First-principles data

With DFT-r2SCAN, we obtain for La2Pt3Au4 (Fmmm, no. 69) a cell volume per atom of 20 Å^3/atom.
Calculations on YAuZn4 (P-6m2) with DFT-r2SCAN yield a G-modulus of 48.5 GPa, a Young's modulus (Y) of 125 GPa, a Poisson's ratio ν of 0.29, a ρ of 8.77 g/cm^3, a bulk modulus of 102 GPa and an elastic anisotropy index Aᵁ of 0.13.